Relaxed structures from a DFT study of Au on Si's site in SiO2 (P3221)

They can include metastable forms and reference structures, such as a clean host or a free molecule. Learned potentials proposed many of the starting structures, and made any amorphous part.

A periodic cell (AuO96Si47, charge +1, net moment 2 μB), relaxed in r2SCAN:
144
Lattice="-12.2978 4.2601 0 -2.4596 -12.7802 0 7.3787 4.2601 10.8319" pbc="T T T"
Si -6.055 -10.514 0.025
Au -13.484 -6.301 0.011
Si -6.091 -1.998 0.013
Si -8.485 -6.326 0.071
O -2.163 -6.141 0.483
O -11.807 -6.917 0.638
O -7.007 -6.054 0.648
O -9.553 -1.798 0.632
O -4.626 -1.763 0.646
O -7.061 2.57 0.606
O -4.607 -10.27 0.717
O -11.963 2.591 0.664
O -12.031 -2.559 1.114
O -2.134 -2.431 1.144
O -4.624 1.74 1.15
O -9.503 1.827 1.136
O -4.577 -6.807 1.181
O -7.09 -2.516 1.174
O -9.352 -6.88 1.33
O -2.06 -10.601 1.714
Si -1.2 -6.529 1.725
Si -6.027 -6.545 1.842
Si -8.554 -2.282 1.807
Si -3.595 -2.239 1.794
Si -10.953 2.036 1.801
Si -6.087 2.013 1.779
Si -3.705 -10.62 1.993
Si -10.822 -6.799 1.958
O -9.105 -3.657 2.449
O -4.08 -3.635 2.437
O -11.468 0.625 2.382
O -6.669 0.64 2.387
O -6.547 -7.914 2.519
O -1.741 -7.866 2.452
O -1.661 0.708 2.52
O -11.01 -5.447 2.801
O -1.144 -5.325 2.8
O -8.759 4.685 2.803
O -5.942 -5.405 2.982
O -8.484 -1.157 2.964
O -3.514 -1.123 2.964
O 1.426 -1.136 2.997
O -5.978 3.097 2.967
O -3.75 -9.495 3.14
Si -10.099 -4.312 3.535
Si -0.162 -4.254 3.499
Si -7.516 -8.552 3.648
Si -5.034 -4.224 3.599
Si -7.553 0.005 3.581
Si -2.598 0.008 3.647
Si -2.638 -8.429 3.674
Si -9.95 4.179 3.791
O -11.132 -3.234 4.144
O -5.995 -3.069 4.187
O -1.044 -3.075 4.152
O -8.486 -7.42 4.264
O -3.494 -7.24 4.313
O -8.504 1.125 4.256
O -3.566 1.11 4.31
O 1.432 1.142 4.292
O -9.205 -4.954 4.719
O 0.709 -4.956 4.663
O -6.566 -0.572 4.729
O -1.69 -9.137 4.769
O -4.117 -4.765 4.816
O -1.603 -0.591 4.766
O -4.174 3.597 4.85
O -9.176 3.54 5.044
Si 1.206 -6.351 5.29
Si -1.065 -1.994 5.349
Si -8.59 -6.28 5.401
Si -6.052 -1.964 5.362
Si 1.311 2.278 5.44
Si -3.604 -6.14 5.48
Si -8.559 2.132 5.517
Si -3.634 2.216 5.487
O -9.564 -1.952 5.785
O -7.129 -5.98 6.021
O -4.595 -1.758 6.031
O 0.399 -1.804 5.998
O -7.084 2.342 6.122
O -2.174 2.44 6.127
O 2.762 2.545 6.09
O -2.16 -5.924 6.156
O -7.088 -2.453 6.505
O -2.072 -2.493 6.501
O 0.288 -6.769 6.552
O -4.646 -6.68 6.588
O 0.31 1.761 6.594
O -7.09 5.999 6.597
O 2.777 -2.694 6.685
O -4.613 1.683 6.663
Si -8.598 -2.27 7.029
Si -3.53 -2.28 7.128
Si -6.124 -6.469 7.187
Si 1.308 -2.308 7.241
Si 3.759 2.017 7.25
Si -1.146 -6.537 7.255
Si -6.065 1.944 7.304
Si -1.139 1.961 7.271
O -3.957 -3.757 7.668
O -1.684 -7.945 7.831
O -9.033 -3.599 7.824
O 0.694 -3.651 7.877
O -1.592 0.562 7.942
O 3.228 0.646 7.903
O -4.151 4.932 7.858
O 3.576 -5.249 8.022
O -6.569 0.584 8.054
O -6.043 -5.301 8.32
O -3.461 -1.228 8.355
O 1.373 -1.147 8.364
O -6.019 3.143 8.38
O -1.089 3.089 8.426
O 3.868 3.144 8.404
O -1.041 -5.503 8.492
Si -4.939 -4.256 8.838
Si 4.459 -4.227 8.876
Si 2.357 -8.486 9.007
Si 2.269 0.016 9.037
Si -0.143 4.245 9.027
Si -5.058 4.269 9.021
Si -0.154 -4.296 9.081
O -5.699 -2.799 9.133
Si -2.57 -0.078 9.055
O 3.606 -3.029 9.522
O -1.069 5.416 9.642
O 1.444 -7.338 9.673
O -1.115 -3.18 9.737
O -3.551 1.05 9.669
O 1.318 1.157 9.663
O -5.957 5.416 9.705
O -4.148 -4.876 10.086
O -4.11 3.592 10.139
O 5.795 3.695 10.148
O 4.87 -5.1 10.22
O 0.841 -4.85 10.232
O 3.175 -0.581 10.24
O 0.784 3.66 10.213
O -1.731 -0.71 10.291
Si 3.698 -2.002 10.784
Si -3.62 2.208 10.802
Si 6.269 2.309 10.829
Si -1.131 6.547 10.786

A periodic cell (AuO96Si47, net moment 1 μB), relaxed in r2SCAN:
144
Lattice="-12.2978 4.2601 0 -2.4596 -12.7802 0 7.3787 4.2601 10.8319" pbc="T T T"
Si -6.039 -10.499 0.038
Si -6.088 -2.011 0.004
Si -1.108 -1.93 0.035
Si -8.577 -6.347 0.074
Au -13.476 -6.309 0.164
O -2.196 -6.088 0.519
O -9.587 -1.796 0.627
O -4.625 -1.79 0.649
O -7.005 2.559 0.612
O -4.583 -10.231 0.695
O -7.113 -6.058 0.69
O -11.967 2.624 0.701
O -12.151 -7.39 1.076
O -4.633 -6.776 1.139
O -12.063 -2.596 1.077
O -9.478 1.888 1.094
O -7.111 -2.49 1.159
O -2.128 -2.429 1.179
O -4.58 1.723 1.179
O -9.509 -6.929 1.252
Si -1.211 -6.523 1.722
O -2.098 -10.546 1.824
Si -6.069 -6.537 1.83
Si -8.578 -2.273 1.795
Si -3.597 -2.247 1.808
Si -6.05 2.002 1.796
Si -10.902 2.105 1.806
Si -3.733 -10.573 2.014
Si -10.933 -6.893 2.011
O -9.11 -3.654 2.432
O -4.093 -3.64 2.446
O -6.656 0.632 2.393
O -11.396 0.686 2.404
O -6.545 -7.92 2.505
O -1.788 -7.815 2.495
O -1.724 0.754 2.524
O -11.05 -5.428 2.719
O -1.066 -5.305 2.773
O -8.509 -1.137 2.946
O -5.965 -5.403 2.98
O -3.525 -1.127 2.974
O 1.528 -1.071 2.99
O -5.938 3.077 2.993
O -8.531 4.739 3.147
O -3.837 -9.44 3.157
Si -10.123 -4.34 3.489
Si -0.096 -4.238 3.488
Si -5.061 -4.221 3.601
Si -7.572 0.016 3.574
Si -7.475 -8.563 3.66
Si -2.694 -8.409 3.695
Si -2.604 0.004 3.656
Si -9.881 4.21 3.869
O -1.014 -3.09 4.147
O -11.096 -3.231 4.151
O -6.026 -3.063 4.175
O -8.507 1.156 4.238
O -8.398 -7.429 4.319
O 1.454 1.162 4.318
O -3.539 -7.228 4.368
O -3.58 1.063 4.371
O -9.219 -4.99 4.664
O 0.77 -4.95 4.65
O -6.613 -0.575 4.735
O -1.565 -0.604 4.733
O -1.74 -9.132 4.778
O -4.144 -4.748 4.823
O -4.098 3.59 4.832
O -9.304 3.493 5.186
Si 1.241 -6.348 5.298
Si -1.053 -2.008 5.341
Si -8.582 -6.265 5.413
Si -6.074 -1.961 5.358
Si 1.312 2.304 5.446
Si -3.632 -6.108 5.515
Si -8.58 2.109 5.544
Si -3.614 2.211 5.506
O -9.555 -1.932 5.861
O 0.399 -1.848 6.017
O -4.6 -1.73 5.979
O -7.155 -5.898 6.085
O -7.095 2.388 6.097
O -2.149 2.417 6.138
O 2.755 2.611 6.102
O -2.177 -5.895 6.169
O 0.273 -6.756 6.528
O -7.075 -2.464 6.522
O -2.094 -2.493 6.465
O -4.671 -6.613 6.64
O 0.337 1.766 6.618
O -7.106 6.021 6.595
O 2.787 -2.798 6.697
O -4.617 1.748 6.682
Si -8.57 -2.265 7.095
Si -3.554 -2.266 7.089
Si -1.152 -6.53 7.245
Si 1.328 -2.354 7.246
Si -6.145 -6.387 7.251
Si -6.089 1.984 7.292
Si -1.115 1.95 7.286
Si 3.749 2.052 7.251
O -4.009 -3.725 7.623
O -1.689 -7.948 7.803
O -9.021 -3.626 7.835
O 0.696 -3.679 7.897
O 3.206 0.68 7.891
O -4.169 4.994 7.891
O -6.598 0.62 7.982
O -1.559 0.55 7.953
O 3.662 -5.31 8.153
O -3.47 -1.197 8.296
O 1.406 -1.17 8.346
O -6.051 -5.237 8.397
O -1.077 3.081 8.438
O -6.049 3.193 8.365
O 3.865 3.156 8.427
O -1.039 -5.523 8.502
Si -4.91 -4.193 8.877
Si 2.361 -8.476 9.027
Si 4.544 -4.228 8.955
Si -2.585 -0.073 9.034
Si 2.269 0.015 9.02
Si -0.119 4.238 9.019
Si -5.081 4.298 9.031
Si -0.171 -4.304 9.097
O -5.579 -2.753 9.294
O 3.624 -3.01 9.508
O -3.551 1.08 9.622
O 1.449 -7.313 9.672
O -1.136 -3.173 9.712
O 1.298 1.131 9.666
O -5.966 5.441 9.738
O -1.032 5.391 9.665
O -3.987 -4.873 9.993
O -4.144 3.595 10.141
O 3.184 -0.56 10.223
O 0.838 3.651 10.18
O 5.77 3.708 10.192
O 0.801 -4.844 10.271
O 5.167 -4.843 10.293
O -1.791 -0.719 10.286
Si 3.689 -1.992 10.767
Si -3.648 2.202 10.784
Si -1.071 6.57 10.762

A periodic cell (AuO96Si47, charge -1), relaxed in r2SCAN:
144
Lattice="-12.2978 4.2601 0 -2.4596 -12.7802 0 7.3787 4.2601 10.8319" pbc="T T T"
Si -6.092 -2.011 0.004
Si -1.097 -1.923 0.03
Si -6.03 -10.502 0.068
Si -8.597 -6.367 0.082
Au -13.514 -6.379 0.173
O -2.203 -6.094 0.499
O -9.601 -1.826 0.617
O -7.015 2.599 0.607
O -7.127 -6.076 0.687
O -4.635 -1.784 0.656
O -11.969 2.629 0.717
O -4.612 -10.237 0.761
O -12.164 -7.436 1.09
O -4.643 -6.801 1.107
O -12.08 -2.608 1.068
O -9.472 1.91 1.071
O -7.12 -2.495 1.153
O -2.133 -2.417 1.162
O -4.615 1.705 1.166
O -9.522 -6.937 1.266
Si -1.228 -6.522 1.714
Si -6.069 -6.556 1.814
Si -8.59 -2.289 1.787
Si -3.592 -2.236 1.806
Si -6.072 2.012 1.785
Si -10.885 2.115 1.803
O -2.094 -10.416 1.893
Si -3.678 -10.55 2.047
Si -10.966 -6.91 2.004
O -9.111 -3.669 2.431
O -4.076 -3.64 2.433
O -6.696 0.644 2.37
O -11.353 0.679 2.387
O -6.553 -7.926 2.508
O -1.829 -7.762 2.526
O -1.694 0.758 2.544
O -11.063 -5.436 2.71
O -1.06 -5.27 2.724
O -8.522 -1.148 2.932
O -5.946 -5.413 2.953
O -3.514 -1.12 2.972
O 1.553 -1.091 3.011
O -5.943 3.07 2.997
O -3.922 -9.437 3.213
O -8.521 4.755 3.181
Si -10.138 -4.357 3.478
Si -0.08 -4.228 3.455
Si -5.044 -4.234 3.581
Si -7.583 0.004 3.559
Si -7.478 -8.57 3.665
Si -2.73 -8.438 3.686
Si -2.591 0.019 3.651
Si -9.866 4.201 3.887
O -11.109 -3.239 4.132
O -6.017 -3.078 4.144
O -0.98 -3.058 4.097
O -8.518 1.129 4.245
O -8.398 -7.432 4.324
O -3.545 -7.251 4.403
O -3.587 1.061 4.371
O 1.451 1.126 4.361
O 0.755 -4.959 4.631
O -9.232 -4.997 4.659
O -6.603 -0.593 4.698
O -1.744 -9.146 4.762
O -4.13 -4.76 4.801
O -1.581 -0.6 4.754
O -4.117 3.583 4.848
O -9.274 3.475 5.197
Si 1.233 -6.356 5.276
Si -6.067 -1.978 5.332
Si -1.057 -2.013 5.323
Si -8.583 -6.265 5.412
Si 1.307 2.304 5.445
Si -3.631 -6.113 5.522
Si -3.616 2.203 5.508
Si -8.584 2.076 5.556
O -9.559 -1.946 5.821
O 0.384 -1.85 6.022
O -4.6 -1.748 5.959
O -7.159 -5.895 6.082
O -7.101 2.311 6.127
O -2.153 2.408 6.148
O 2.754 2.621 6.1
O -2.173 -5.894 6.173
O -2.103 -2.555 6.409
O 0.276 -6.757 6.516
O -7.085 -2.489 6.473
O -4.675 -6.596 6.649
O 0.342 1.789 6.637
O -7.109 6.026 6.597
O 2.757 -2.82 6.688
O -4.609 1.735 6.691
Si -8.567 -2.253 7.061
Si -3.553 -2.312 7.063
Si -1.147 -6.533 7.241
Si 1.313 -2.358 7.248
Si -6.146 -6.361 7.263
Si -6.076 1.949 7.323
Si -1.113 1.962 7.296
Si 3.747 2.067 7.25
O -4.002 -3.775 7.57
O -1.679 -7.954 7.799
O -9.028 -3.6 7.825
O 0.68 -3.674 7.915
O 3.205 0.697 7.897
O -4.166 5.01 7.894
O -1.53 0.566 7.983
O 3.674 -5.26 8.059
O -6.532 0.599 8.064
O -3.406 -1.211 8.232
O 1.405 -1.162 8.333
O -6.046 3.203 8.347
O -6.069 -5.211 8.396
O -1.09 3.104 8.438
O 3.868 3.178 8.419
O -1.024 -5.542 8.508
Si -4.935 -4.125 8.859
Si 2.371 -8.457 9.024
Si 4.562 -4.271 8.982
Si -2.579 -0.093 9.022
Si 2.27 0.015 9.017
Si -0.118 4.25 9.018
Si -5.073 4.296 9.023
Si -0.173 -4.317 9.114
O -5.511 -2.686 9.24
O 3.639 -3.012 9.47
O -3.56 1.049 9.611
O 1.464 -7.305 9.687
O -1.152 -3.197 9.725
O 1.3 1.128 9.67
O -5.952 5.432 9.75
O -1.014 5.41 9.662
O -3.993 -4.855 9.951
O -4.139 3.569 10.122
O 3.178 -0.574 10.215
O 0.834 3.648 10.176
O 5.785 3.704 10.168
O 5.017 -4.964 10.321
O 0.801 -4.849 10.287
O -1.798 -0.738 10.285
Si 3.688 -2.017 10.74
Si -1.075 6.614 10.736
Si -3.663 2.172 10.772

A periodic cell (AuO96Si47, net moment 1 μB), relaxed in HSEsol:
144
Lattice="-12.3311 4.2716 0 -2.4662 -12.8149 0 7.3987 4.2716 10.8366" pbc="T T T"
Si -6.12 -2.028 0.017
Si -1.108 -1.94 0.033
Si -6.08 -10.541 0.053
Si -8.587 -6.378 0.083
Au -13.518 -6.345 0.121
O -2.227 -6.143 0.532
O -7.079 2.576 0.637
O -7.133 -6.087 0.705
O -9.641 -1.809 0.659
O -4.676 -1.796 0.683
O -12.031 2.641 0.742
O -4.666 -10.26 0.762
O -12.137 -7.322 1.007
O -4.664 -6.811 1.122
O -12.12 -2.59 1.054
O -7.165 -2.489 1.149
O -2.168 -2.412 1.139
O -4.658 1.732 1.15
O -9.551 1.879 1.057
O -9.522 -6.926 1.263
O -2.12 -10.56 1.74
Si -1.216 -6.527 1.721
Si -6.078 -6.548 1.832
Si -8.613 -2.267 1.808
Si -3.611 -2.227 1.807
Si -6.1 2.031 1.796
Si -10.941 2.124 1.811
Si -3.741 -10.58 2.018
Si -10.954 -6.877 1.991
O -11.426 0.723 2.433
O -6.694 0.677 2.419
O -6.555 -7.905 2.546
O -1.76 -7.806 2.526
O -9.135 -3.632 2.47
O -4.072 -3.611 2.472
O -1.691 0.792 2.566
O -11.063 -5.418 2.691
O -1.057 -5.286 2.729
O -5.935 -5.394 2.946
O -8.516 -1.122 2.935
O -3.503 -1.091 2.943
O 1.578 -1.053 2.969
O -5.948 3.12 2.965
O -3.793 -9.446 3.147
O -8.567 4.8 3.124
Si -10.148 -4.356 3.491
Si -0.089 -4.251 3.484
Si -5.039 -4.231 3.596
Si -7.583 0.013 3.583
Si -7.489 -8.586 3.665
Si -2.662 -8.43 3.705
Si -2.583 0.012 3.656
Si -9.878 4.227 3.863
O -11.141 -3.284 4.165
O -6.004 -3.093 4.19
O -0.997 -3.129 4.183
O -8.516 1.121 4.284
O 1.483 1.144 4.341
O -8.412 -7.48 4.356
O -3.502 -7.271 4.406
O -3.558 1.04 4.403
O -9.252 -5.043 4.64
O 0.771 -5.011 4.608
O -6.607 -0.609 4.703
O -1.555 -0.637 4.706
O -1.715 -9.185 4.76
O -4.13 -4.789 4.799
O -4.117 3.554 4.81
O -9.275 3.487 5.147
Si 1.221 -6.395 5.282
Si -1.063 -2.024 5.345
Si -8.627 -6.301 5.415
Si -6.089 -1.983 5.352
Si -3.645 -6.136 5.521
Si -3.639 2.196 5.515
Si 1.308 2.291 5.451
Si -8.611 2.095 5.563
O -9.614 -1.987 5.836
O 0.367 -1.841 6.046
O -4.64 -1.746 6.012
O -7.221 -5.922 6.107
O 2.725 2.601 6.144
O -2.221 -5.914 6.22
O -7.149 2.328 6.171
O -2.197 2.425 6.177
O -2.128 -2.486 6.445
O 0.238 -6.76 6.502
O -7.122 -2.475 6.48
O -4.726 -6.616 6.605
O 0.293 1.772 6.586
O -7.163 6.037 6.576
O 2.745 -2.779 6.688
O -4.659 1.741 6.67
Si -3.568 -2.26 7.096
Si -8.603 -2.233 7.058
Si -6.179 -6.389 7.243
Si -1.161 -6.537 7.256
Si 1.311 -2.33 7.26
Si -6.101 1.978 7.336
Si -1.133 1.969 7.29
Si 3.753 2.075 7.265
O -4.002 -3.713 7.648
O -1.674 -7.948 7.835
O 0.687 -3.638 7.936
O -9.026 -3.544 7.886
O 3.227 0.726 7.949
O -4.168 5.042 7.917
O 3.684 -5.204 7.988
O -1.564 0.582 7.979
O -6.545 0.646 8.115
O -3.456 -1.188 8.29
O 1.426 -1.135 8.332
O -6.032 3.231 8.346
O -6.06 -5.224 8.363
O -1.054 3.11 8.42
O 3.918 3.212 8.391
O -1.014 -5.522 8.493
Si -4.915 -4.212 8.867
Si 2.397 -8.477 9.033
Si 4.554 -4.26 8.954
Si -2.57 -0.081 9.044
Si 2.29 0.018 9.043
Si -0.102 4.249 9.026
Si -5.064 4.309 9.035
Si -0.16 -4.315 9.11
O -5.587 -2.775 9.302
O 3.648 -3.047 9.522
O 1.477 -7.36 9.724
O -3.535 1.045 9.665
O 1.32 1.111 9.711
O -1.007 5.394 9.682
O -1.128 -3.217 9.76
O -5.934 5.429 9.782
O -4.029 -4.917 9.986
O -4.125 3.567 10.108
O 4.983 -5.076 10.245
O 3.197 -0.601 10.219
O 0.838 3.63 10.173
O 5.82 3.691 10.154
O 0.814 -4.885 10.257
O -1.764 -0.755 10.264
Si 3.69 -2.029 10.768
Si -3.658 2.191 10.79
Si -1.098 6.575 10.764

A periodic cell (AuO96Si47, charge -1), relaxed in HSEsol:
144
Lattice="-12.3311 4.2716 0 -2.4662 -12.8149 0 7.3987 4.2716 10.8366" pbc="T T T"
Si -6.125 -2.034 0.027
Si -1.089 -1.925 0.028
Si -6.072 -10.519 0.097
Au -13.589 -6.449 0.103
Si -8.613 -6.393 0.087
O -2.237 -6.174 0.511
O -7.084 2.612 0.642
O -7.155 -6.114 0.71
O -9.654 -1.846 0.652
O -4.687 -1.791 0.696
O -12.03 2.651 0.768
O -4.71 -10.201 0.85
O -12.135 -2.61 1.041
O -9.542 1.903 1.041
O -12.192 -7.348 1.054
O -4.681 -6.84 1.102
O -2.172 -2.383 1.117
O -7.174 -2.491 1.156
O -4.686 1.732 1.151
O -9.556 -6.93 1.258
Si -1.23 -6.536 1.712
O -2.142 -10.409 1.779
Si -6.085 -6.568 1.825
Si -8.626 -2.28 1.809
Si -3.604 -2.215 1.805
Si -6.119 2.045 1.799
Si -10.92 2.133 1.814
Si -10.998 -6.888 1.982
Si -3.699 -10.544 2.052
O -11.383 0.71 2.414
O -6.726 0.689 2.409
O -9.136 -3.64 2.487
O -4.044 -3.617 2.453
O -6.566 -7.907 2.567
O -1.797 -7.767 2.554
O -1.691 0.804 2.562
O -11.071 -5.427 2.691
O -1.052 -5.256 2.672
O -5.917 -5.397 2.919
O -8.533 -1.122 2.923
O -3.501 -1.088 2.947
O 1.606 -1.079 3.002
O -5.959 3.118 2.984
O -8.551 4.807 3.145
O -3.873 -9.451 3.237
Si -0.079 -4.243 3.445
Si -10.166 -4.371 3.49
Si -5.015 -4.242 3.571
Si -7.592 0.005 3.576
Si -2.579 0.034 3.644
Si -7.498 -8.589 3.685
Si -2.688 -8.46 3.705
Si -9.852 4.219 3.88
O -11.178 -3.297 4.139
O -5.982 -3.099 4.148
O -0.97 -3.094 4.118
O -8.522 1.098 4.3
O -8.417 -7.477 4.372
O -3.493 -7.286 4.438
O -3.571 1.041 4.404
O 1.497 1.113 4.384
O 0.74 -5.022 4.587
O -1.703 -9.194 4.748
O -9.272 -5.044 4.653
O -6.599 -0.627 4.673
O -1.565 -0.622 4.707
O -4.114 -4.8 4.776
O -4.145 3.549 4.842
O -9.225 3.481 5.159
Si 1.199 -6.408 5.252
Si -6.081 -2.004 5.325
Si -1.074 -2.023 5.31
Si -8.631 -6.295 5.428
Si -3.641 -6.136 5.527
Si -3.646 2.187 5.525
Si 1.314 2.293 5.454
Si -8.611 2.07 5.581
O -9.623 -2.023 5.767
O -4.649 -1.767 6.008
O 0.344 -1.838 6.037
O -7.225 -5.915 6.116
O -2.216 -5.909 6.227
O -7.156 2.248 6.219
O -2.204 2.414 6.188
O 2.727 2.616 6.154
O -7.139 -2.518 6.415
O -2.143 -2.54 6.372
O 0.239 -6.761 6.495
O -4.731 -6.607 6.604
O 0.299 1.794 6.601
O -7.163 6.046 6.595
O 2.707 -2.777 6.679
O -4.654 1.72 6.689
Si -8.604 -2.208 6.997
Si -3.566 -2.316 7.073
Si -1.158 -6.539 7.254
Si -6.175 -6.365 7.258
Si 1.283 -2.322 7.253
Si -1.13 1.979 7.297
Si 3.754 2.105 7.28
Si -6.087 1.944 7.379
O -3.969 -3.787 7.582
O -1.664 -7.953 7.834
O 3.701 -5.095 7.789
O 3.291 -7.74 7.891
O 0.665 -3.622 7.948
O -4.161 5.054 7.921
O -1.533 0.596 8.005
O 3.227 0.762 7.977
O -3.379 -1.211 8.227
O -6.489 0.636 8.216
O 1.413 -1.113 8.307
O -6.026 3.24 8.337
O -6.056 -5.209 8.368
O -1.065 3.131 8.417
O 3.931 3.258 8.388
O -0.999 -5.538 8.498
Si -4.914 -4.152 8.848
Si 4.556 -4.335 8.929
Si 2.418 -8.437 9.04
Si -2.56 -0.103 9.029
Si 2.289 0.013 9.042
Si -5.05 4.308 9.033
Si -0.098 4.255 9.026
Si -0.168 -4.318 9.122
O -5.462 -2.719 9.246
O 3.656 -3.118 9.524
O -3.54 1.015 9.648
O 1.321 1.087 9.74
O -0.985 5.402 9.694
O 1.505 -7.346 9.774
O -1.151 -3.231 9.763
O -5.909 5.42 9.803
O -4.014 -4.904 9.949
O 4.822 -5.37 10.073
O -4.115 3.539 10.091
O 5.858 3.692 10.119
O 3.197 -0.652 10.189
O 0.839 3.614 10.164
O 0.807 -4.877 10.269
O -1.761 -0.762 10.263
Si 3.684 -2.081 10.747
Si -1.094 6.612 10.746
Si -3.669 2.156 10.776
